First-principles data

At the DFT (PBE) level, As substituting for Te (As_{Te}) (10-fold site) in K5Te3 (P-1) (1 in 12) (remark: doubtful) shows a ΔE_sub of 2.3 eV.
According to DFT (PBEsol), the As2CaPd2(1 0 0) surface (I4/mmm) (4.3 Å film) has a ⟨d_NN⟩ of 2.514 angstrom, a film thickness (nucleus to nucleus) of 2.581 angstrom and a shortest nearest-neighbor distance of 2.434 angstrom.
At the DFT (r2SCAN) level, the ordered ZnS0.4Se0.4Te0.2(1 0 0) surface (Imm2) (4.0 Å film) shows an IP of 5.4 eV.
At the DFT (PBEsol) level, AgNi2Sn (Fm-3m) shows a volume per atom of 14 A^3/atom.
At the DFT (r2SCAN) level, Ca2CdGe (Fmmm) shows a D(E) averaged from about 0.4 eV below to about 0.4 eV above E_F of 0.345 states/eV per atom.
According to PBE+D3(BJ), a sheet of NbSe2 (R-3m) (1 layer) has an enthalpy of formation of -0.7 eV per atom.
According to DFT (PBE), the O6SnSr2Zr(1 0 0) surface (I4/m) (5.8 Å film) has an electron affinity of 2.4 eV.
According to PW91, a neutral H interstitial in MgHfB4 (Pmmm) (24-atom cell) has a D(E) averaged from about 0.4 eV below to about 0.4 eV above E_F of 0.187 states/eV per atom.